Calculated properties

benzene adsorbed on bare Ir(111), coverage 0.98 per nm², intact | vdW-DF2 | shortest bond from adsorbate C to surface Ir 2.27 Å
Al/Ir-terminated IrAl(110) with adsorbed CH3N(CH)CH | rev-vdW-DF2 | shortest bond from adsorbate C to surface Ir 1.95 Å | C-H bond length within the adsorbate 1.10 Å | longest C-N bond length within the adsorbate 1.48 Å